hydroxylated m-HfO<sub>2</sub> (-111) with 2.3/nm² terminal OH and 2.3/nm² bridging OH, subsequently modified by replacing OH with Br (0.8/nm²), recoil ejection of Hf from the surface, kick along the outward normal to the Hf atom, which has 6 Hf-O and 1 Hf-Br bonds to the surface and lies 2.12 Å below the highest atom, 1.31 nm² cell at 0 K, one trajectory after a recoil of 22.12 eV, the departing fragment being the kicked atoms with any ligands that hung on them, less any that have broken away; r²SCAN molecular dynamics; rise of the departing fragment (at 147.75 fs) 3.50 Å; rise of the departing fragment (at 203.33 fs) 4.01 Å; rise of the departing fragment (at 245.93 fs) 4.51 Å